DFT results

HSE06+D3 predicts that NbOBr₂ (C2) has a formation energy from the elements of -1.64 eV per atom.
r²SCAN+rVV10 predicts that SmAsS (Pnma) has a formation energy from the elements of -1.86 eV per atom.
r2SCAN gives LaMg₃N₃ (P6₃/m) a formation energy from the elements of -0.96 eV per atom.
PBE gives Y3Cu5Be2Si5 (Imm2) a formation energy from the elements of -0.53 eV per atom.
r²SCAN+U gives Cd₂UF₈ (I4̄2m) a formation energy from the elements of -3.17 eV per atom.
PBE predicts that Hg₂GeO₄ (Fddd) has a formation energy from the elements of -0.87 eV per atom.
r²SCAN+rVV10 gives LiVI3 (R-3) a formation energy from the elements of -1.02 eV per atom.
r2SCAN gives LaY3O6 (R3) a formation energy from the elements of -3.77 eV per atom.
When TlI (Cmcm) is measured, the formation enthalpy is -124.3 kJ/mol (298 K). r2SCAN gives TlI (Fm-3m) a formation energy from the elements of -0.76 eV per atom.
r2SCAN predicts that LiIrTe₄ (P2₁/c) has a formation energy from the elements of -0.47 eV per atom.
HSE06+D3 predicts that Cs₄BiBr₃ (Imma) has a formation energy from the elements of -1.62 eV per atom.
r2SCAN predicts that LuPdGa₂ (Cmcm) has a formation energy from the elements of -0.82 eV per atom.
PBE gives La₄Ce₃O₁₀Te₂ (I4/mmm) a formation energy from the elements of -3.17 eV per atom.
PBE predicts that Cs2PtBr2Cl4 (I4/mmm) has a formation energy from the elements of -1.23 eV per atom.
r2SCAN gives Nb₆Co₄Al₃ (C2/m) a formation energy from the elements of -0.29 eV per atom.
r²SCAN+D4 predicts that GeH₂Br₂ (C2/c) has a formation energy from the elements of -0.32 eV per atom.
r²SCAN+rVV10 gives BeTi₂N₃ (R3m) a formation energy from the elements of -1.65 eV per atom.
r²SCAN+rVV10 predicts that Gd₂Te₃ (R3̄) has a formation energy from the elements of -1.55 eV per atom.
In the lab, MnMoO4 (C2/m) shows a formation enthalpy of -284.8 kcal/mol, or -2.058 eV/atom (298 K, solution calorimetry). r²SCAN+U predicts that wolframite-type MnMoO₄ (P2/c) has a formation energy from the elements of -2.07 eV per atom.
r2SCAN gives LaGdO₃ (Pnma) a formation energy from the elements of -3.67 eV per atom.
As measured, CsBF4 (Pnma) has a formation enthalpy of -1887.8 kJ/mol, or -3.261 eV/atom (298 K). HSE06 gives CsBF₄ (P4/n) a formation energy from the elements of -3.17 eV per atom.
PBE gives YMgNiAl3 (Cmcm) a formation energy from the elements of -0.51 eV per atom.
r2SCAN predicts that ZrPtBe (Pnma) has a formation energy from the elements of -0.91 eV per atom.
HSE06 gives CuF₃ (R3̄c) a formation energy from the elements of -1.47 eV per atom.